First-principles data

Crystal & Symmetry & Theory & Result \\
\hline
MgRhSb & F-43m & r2SCAN & bulk modulus K 107 GPa \\
Cd1 O3 Zn2(010) & Cc & r2SCAN & adsorption energy of NO calculated with this run's functional 3.01 eV \\